DFT results

compound & system & functional & remark & result \\
\hline
the gas-phase reaction AsCl2(NCO) → AsCl2 + NCO & - & a collision-limit estimate on CCSD(T)//PBE0-D3(BJ) & not checked against measurements & log10(k∞,max/s⁻¹) at 200 °C -16.1; log10(k∞,max/s⁻¹) at 300 °C -10.1; log10(k∞,max/s⁻¹) at 400 °C -5.8 \\
bare Pt(111) & reaction Ru(tmm)(CO)3 → C7H5O3Ru* + H* (by C-H scission; Ru(tmm)(CO)3 = tricarbonyl(trimethylenemethane)ruthenium) at a full inhibitor layer of butanethiol (bound by BuSH → C4H9S* + ½ H2; 5.4 per nm²), less one molecule per cell,, 1.67 nm² cell, gas at 10 Pa & transition-state theory on optB88-vdW//r2SCAN+rVV10 & not checked against measurements; an unconfirmed saddle; assumes that the H is carried off; with estimated vibrations & log10 of the net rate per site in s⁻¹ at 150 °C, ignoring competing reactions -8.7; log10 of the net rate per site in s⁻¹ at 250 °C, ignoring competing reactions -7.4; log10 of the net rate per site in s⁻¹ at 350 °C, ignoring competing reactions -6.5 \\